Q: What does r2SCAN give for Ti5Rh4Pt [P4/mmm, No. 123]?
A: The energy of formation is -0.8 eV per atom.

Task: estimate the r²SCAN+D3(BJ) result for Hf2PdN [Cmcm] (remark: doubtful: it includes the strain energy of another functional's geometry).
Answer: energy of formation -1.3 eV per atom

Task: estimate the SevenNet-0 (machine-learned potential) result for Mg2CdZn2O5 [I-4m2, No. 119].
Answer: energy of formation -1.8 eV per atom

Q: What does MACE-MPA-0 (machine-learned potential) give for SrCaLa2Ag2S6 [Pm, No. 6]?
A: The energy of formation is -1.6 eV per atom.

Task: estimate the r²SCAN+D4 result for C12H10Se2 [P2_1/c, No. 14].
Answer: energy of formation 0.2 eV per atom

Q: What does MACE-MPA-0 (machine-learned potential) give for MgHgSn2O6 [R3, No. 146]?
A: The energy of formation is -1.7 eV per atom.

Task: estimate the HSE06 result for MgZrRhIn [F-43m, No. 216].
Answer: energy of formation -0.6 eV per atom

Task: estimate the HSE06 result for MgAu5 [P-62m] (remark: doubtful: it includes the strain energy of another functional's geometry).
Answer: energy of formation -0.3 eV per atom

Task: estimate the PET-OMat-S (machine-learned potential) result for YZr4Mn5 [P4/mmm, No. 123].
Answer: energy of formation 0.0 eV per atom

Task: estimate the MACE-MPA-0 (machine-learned potential) result for Pr2O2Se [P-3m1, No. 164].
Answer: energy of formation -3.1 eV per atom

Task: estimate the r2SCAN result for Fe3Au5 [Cmmm, No. 65].
Answer: energy of formation 0.1 eV per atom

Q: What does r2SCAN give for Ta2MoSi2C5 [P3m1] (remark: doubtful: it includes the strain energy of another functional's geometry)?
A: The energy of formation is 0.0 eV per atom.